Simulation summary

Crystal	Symmetry	System	Method	Remark	Result
t-phase HfO$_2$ (space group P42/nmc) with 6.25 cation% Ce	-	-1% biaxial strain relative to the polar phase's (111) plane, lowest-energy orientation for this phase, one Hf$_{30}$Ce$_2$O$_{64}$ SQS cell	r2SCAN+rVV10	the tetragonal cell is distorted, and is tetragonal only on average	effective coordination number of Ce 6.8; mean bond length of Ce 2.269 Å; effective coordination number of Hf 6.2; mean bond length of Hf 2.116 Å; effective coordination number of O 3.2; mean bond length of O 2.126 Å
β-Si$_3$N$_4$(0001) surface with 6.0 NH$_2$ and 6.0 NH groups per nm²	-	C atom (in C9H24HfN3; bonded to 2 H, N and C; one of 3 alike) of the adsorbed product of the step N-H* + Hf(NEtMe)4 → N-Hf(NEtMe)3* + HNEtMe, surface coverage 0.67 nm⁻²	HSE06 ΔSCF on r2SCAN+rVV10 geometries	not checked against measurements; the product may have lower forms	core-level C 1s binding-energy shift (relative to C bonded to 2 H, N and C in gaseous Hf(NEtMe)4) -1.41 eV
amorphous Al2SiO5	-	reaction Si-O + HF → Si-F + H-O of one molecule with one Si-O bond, at one 1.61 Å bond picked for a low product, with the attacked Si bonded to 4 O, and the leaving O to 1 Si and 1 Al at an angle of 155° to the bond	PBE0-D3(BJ) on r2SCAN+rVV10 geometries	a learned potential made the glass; the molecule splits at another bond first	computed gap of the cell at Γ (in the product) 6.17 eV
transition state of the gas-phase protolysis Pt(CH3)2(cod) + HCl → Pt(CH3)(cod)Cl + CH4	-	singlet path; cod: 1,5-cyclooctadiene	ωB97X-D3(BJ)	-	Pt-C distance (breaking bond) 2.22 Å; Pt-C Mayer bond order (breaking bond) 0.55; H-Cl distance (breaking bond) 1.66 Å; H-Cl Mayer bond order (breaking bond) 0.43; Pt-Cl distance (forming bond) 3.10 Å; Pt-Cl Mayer bond order (forming bond) 0.21
OH-terminated amorphous Ta$_2$O$_5$ (4.7 OH nm⁻²)	-	reaction [C6H5N]H* + Hf(NMe2)4 → [C6H5N]Hf(NMe2)3* + HNMe2 (Hf(NMe2)4 = tetrakis(dimethylamido)hafnium) at a full inhibitor layer of aniline (bound by aniline + OH* → C6H6N* + H2O; 3.9 per nm²), at a gas pressure of 10 Pa, in a 1.27 nm² simulation cell	transition-state theory on HSE06-D3(BJ)//r2SCAN+rVV10	not checked against measurements; from a constrained structure, not a true saddle; one patch of a glass that a learned potential made; the slab has a lower form; with estimated vibrations	Arrhenius activation energy of the reaction from the adsorbed state (250 °C) 1.62 eV; log10 of the rate constant of the reaction from the adsorbed state in s⁻¹ (250 °C) -7.2; log10 of the reaction probability per collision (250 °C) -19.5
InP (indium monophosphide)	No. 216	shear plane (111), shear direction [1$\bar{1}$0], remaining stresses zero	HSE06 on r2SCAN geometries	the same calculation in r2SCAN missed its lab check	ideal shear strength (estimated at r2SCAN's peak strain) 6.00 GPa
HCl* on I-precovered Ir(111), 5.8 I nm⁻²	-	1.03 nm² surface supercell	rev-vdW-DF2	this method missed its lab check on clean surfaces	adsorption energy (negative if bound) -0.47 eV
gas-phase dissociation SiF4(PMe3)⁻ (in loosely held pieces) → SiF3(PMe3)⁻ (as loosely held pieces) + F	-	-	ωB97M-V//ωB97X-D3(BJ)	not checked against measurements; the ion is at best metastable; a dipole-bound anion wouldn't show in this basis	dissociation energy at 0 K 4.03 eV
4H-carborundum	No. 186	beryllium incorporated on the silicon sublattice, 4H polytype, Si(h) site, q = -2, no phonon-carrier scattering, defect concentration 1×10²⁰ cm⁻³, directionally averaged	r2SCAN + T-matrix and Boltzmann transport	this method missed its lab check on dopants that give free carriers; the defect's scattering is probably a little low; the change in the bonds probably reaches beyond the atoms calculated	lattice thermal conductivity at 300 K (free paths limited by boundaries to 20 nm) 28.2 W/(m K); lattice thermal conductivity at 300 K (free paths limited by boundaries to 100 nm) 73.6 W/(m K); lattice thermal conductivity at 300 K (free paths limited by boundaries to 1000 nm) 174 W/(m K)
a single Sn adatom on monolayer MoS2	-	unreacted with the surface	PBEsol	the same calculation in r2SCAN+rVV10 missed its lab check; the program warned about an electronic state	binding energy against the free atom (positive if bound) 1.20 eV
clean Rh(111)	-	surface Rh atom (bonded to H and 9 Rh; level with the adsorbate-free surface's top heavy atom; one of 3 alike) beside reacted HBr (split into Br (on Rh) and H (on Rh)), surface coverage 1.01 nm⁻²	r2SCAN ΔSCF on r2SCAN+rVV10 geometries	other products may be lower	core-level Rh 3d5/2 binding energy (from the Fermi level, calibrated to one measured line) 306.81 eV; core-level Rh 3d5/2 binding-energy shift (relative to the substrate's own line) -0.41 eV; initial-state part of the Rh 3d5/2 shift (relative to the substrate's own line) -0.46 eV; final-state (screening) part of the Rh 3d5/2 shift (relative to the substrate's own line) 0.05 eV
Ta on W's site beside O on Se's site in free-standing monolayer 2H-WSe2	-	-	r2SCAN+rVV10	a lower bound, as the guest's own compounds aren't counted; not checked against measurements	formation energy when neutral (W-rich, with Ta from bcc Ta and O from O2 gas) -3.59 eV; formation energy when neutral (Se-rich, with Ta from bcc Ta and O from O2 gas) -4.40 eV
dried amorphous SiO2, with strained, exposed Si and 1.4 free OH per nm²	-	reaction PH2(tBu) → PH(tBu)* + H* (opening one of the surface's Si-O bonds; PH2(tBu) = (tert-butyl)phosphine), 1.45 nm² cell	r2SCAN+rVV10	this method missed its lab check on barriers; one patch of a glass that a learned potential made; the slab has a lower form	activation barrier (from the adsorbed state) 1.28 eV; transition-state energy (relative to the separated reactants) 0.00 eV
C (carbon)	No. 227	chromium interstitial defect, chemical potentials referenced to the elemental phases	r2SCAN with HSE06 band edges	a lower state may be missing; not checked against measurements	formation energy with Fermi level in mid gap 15.41 eV; most stable charge with Fermi level in mid gap 0.00 e
Al in place of Hf paired with a vacancy of O at the 180° domain wall on (010) in polar orthorhombic (Pca21) Hf0.5Zr0.5O2	-	with the tetragonal pattern kept and the polar layers in register, cations ordered in planes that alternate along c, charge +1, defect at (0, 0, 0) and (-0.25, -0.25, -0.25) of the non-polar parent's cell, 3-fold O site, one defect per 53 Å² of wall	PBEsol on r2SCAN+rVV10 geometries	not checked against measurements; the defect partly reverses its neighbours; uncorrected for its images' field, which can attract the wall	size of its energy difference between the two domains 0.638 eV
Si (elemental silicon)	-	vanadium interstitial defect, defect density 1e20 cm-3, +2 charge state, 3 unpaired spins, electron-phonon scattering not included	r2SCAN + T-matrix and Boltzmann transport	this method missed its lab check on dopants that give free carriers; leaves out scattering by the defect's spin or reorientation	mean phonon-defect scattering rate (1 THz) 0.10 ns⁻¹; mean phonon-defect scattering rate (1.5 THz) 0.60 ns⁻¹; mean phonon-defect scattering rate (2 THz) 2.2 ns⁻¹; mean phonon-defect scattering rate (3 THz) 16 ns⁻¹; mean phonon-defect scattering rate (4 THz) 53 ns⁻¹; mean phonon-defect scattering rate (6 THz) 110 ns⁻¹
clean Mo(110)	-	surface Mo atom (bonded to 10 Mo, and to Si of the adsorbate; 0.1 Å above the adsorbate-free surface's top heavy atom) beside the adsorbed product of the step SiH3(NiPr2) → SiH3* + NiPr2*, surface coverage 0.89 nm⁻²	PBEsol ΔSCF on r2SCAN+rVV10 geometries	its lab check passed, but had no case like this; the product may have lower forms	core-level Mo 3d5/2 binding energy (from the Fermi level, calibrated to one measured line) 227.65 eV; core-level Mo 3d5/2 binding-energy shift (relative to the substrate's own line) -0.24 eV
Ta(110) with 0.8 Cl per nm² on its terrace	-	etch step *TaCl4 + *Cl → TaCl5(g) (the Ta is an adatom, and takes Cl from the terrace), 1.23 nm² cell	rev-vdW-DF2//r2SCAN+rVV10	not checked against measurements; its electronic state is in doubt	desorption energy of the gaseous product (from its lowest adsorbed form found) 4.74 eV
amorphous In-Zn oxide (In:Zn = 1:2)	-	Zn atom (bonded to 4 O at 1.98 to 2.06 Å), defect-free, quenched sample 1	r2SCAN	such values missed their lab check; a learned potential made the glass	quadrupole coupling C_Q of ⁶⁷Zn 18.4 MHz; field-gradient asymmetry η 0.82
β-Ga2O3	C2/m	Ti migration by the vacancy mechanism, path: the lowest for long-range travel along one line, on Ga's site, paired with a vacancy of Ga, charge -2	PBEsol	not checked against measurements	lowest principal value of the saddle's elastic dipole less the ground state's orientation average (positive if it expands the crystal) -5.0 eV; middle principal value of the saddle's elastic dipole less the ground state's orientation average (positive if it expands the crystal) 8.9 eV; highest principal value of the saddle's elastic dipole less the ground state's orientation average (positive if it expands the crystal) 11.5 eV
decomposition of surface-bound SiH$_3$CH$_3$ to surface-bound SiH$_2$CH$_3$ and hydrogen adatom on W(110)	-	-	harmonic transition-state theory on optB88-vdW//rev-vdW-DF2	the same calculation in rev-vdW-DF2 missed its lab check on barriers; it probably has a faster way to split	log10 of the forward rate constant in s⁻¹ (200 °C) 12.8; log10 of the forward rate constant in s⁻¹ (300 °C) 12.8; log10 of the forward rate constant in s⁻¹ (400 °C) 12.8; log10 of the backward rate constant in s⁻¹ (300 °C, per site at unit coverages) 9.8; log10 of the reaction probability per collision from the gas (300 °C) 0.0
amorphous mixed oxide of indium, gallium and zinc in the atomic proportions 5:1:6	-	Ga atom (bonded to 4 O; 3.78 Å from the defect) at interstitial H (charge +1; as a hydroxyl; nearest metals Zn at 2.6 Å, Ga at 2.7 Å, Zn at 2.8 Å, Zn at 2.8 Å and In at 2.9 Å)	LAK on r2SCAN geometries	such values missed their lab check; a learned potential made the glass; the sign means little, as η is near 1	quadrupole coupling C_Q of ⁷¹Ga 24.1 MHz
hafnon (hafnium(IV) silicate)	-	hydrogen interstitial defect, charge -1, C2h symmetry, local vibrational mode: the highest of 2	r2SCAN	rough, as the stretch pulls hard on its neighbours	isotope shift of the harmonic wavenumber (D in place of the defect's H) -622.2 cm-1; harmonic H/D wavenumber ratio (D in place of the defect's H) 1.394
amorphous mixed oxide of indium, gallium and zinc in the atomic proportions 2:1:1	-	Ga atom (bonded to 5 O; to 4 O without the defect; 3.85 Å from the defect) at interstitial H (charge +1; as a hydroxyl; nearest metals Ga at 2.3 Å, In at 2.4 Å, Ga at 2.5 Å, Ga at 2.8 Å and In at 3.0 Å)	r2SCAN	not checked against measurements; a learned potential made the glass; without the cell's charged background, about 0.2 eV higher per unit of positive charge; with the core hole its sign may differ	initial-state Ga 1s binding-energy shift (relative to its element's mean in the defect-free film) -0.15 eV; initial-state Ga 1s binding-energy shift (relative to the same atom without the defect) -0.22 eV